DFT results

gallium(III) nitride, Ge dopant on a Ga site adjacent to interstitial N, defect charge 0, Cs point symmetry / HSE06 at r2SCAN's lattice / N–N bond length at the defect 1.422 Å
monoclinic hafnium dioxide, interstitial N adjacent to interstitial N, C_i configuration in charge state -1 / DFT-r2SCAN / N–N bond length at the defect 1.155 Å / total magnetic moment (spin contribution) 1 μB